{"formula": "the reaction Si2Cl6* → SiCl2SiCl3* + Cl* on Si-terminated CoSi2(111) precovered with 5.4 Co per nm²", "case": "1.12 nm² cell", "xc": "harmonic transition-state theory on rev-vdW-DF2", "remark": "this method missed its lab check on clean surfaces' barriers; the saddle is mainly another motion than the bond's breaking; may be too fast, as any rise to the separated fragments isn't counted", "log10 of the forward rate constant in s⁻¹ (200 °C)": 11.8, "log10 of the forward rate constant in s⁻¹ (300 °C)": 11.9, "log10 of the forward rate constant in s⁻¹ (400 °C)": 11.9, "log10 of the reaction probability per collision from the gas (300 °C)": 0.0}
{"formula": "H-transfer step CH3OH(ad) + hfac(ad) → CH3O(ad) + hfacH(ad) on the (100) facet of Ir", "case": "Hhfac: hexafluoroacetylacetone (enol), hfac: hexafluoroacetylacetonate", "xc": "harmonic transition-state theory on optB88-vdW//rev-vdW-DF2", "remark": "the same calculation in rev-vdW-DF2 missed its lab check on barriers", "log10 of the forward rate constant in s⁻¹ (200 °C, per site at unit coverages)": 8.7, "log10 of the forward rate constant in s⁻¹ (300 °C, per site at unit coverages)": 9.2, "log10 of the forward rate constant in s⁻¹ (400 °C, per site at unit coverages)": 9.5, "log10 of the backward rate constant in s⁻¹ (300 °C, per site at unit coverages)": 7.6}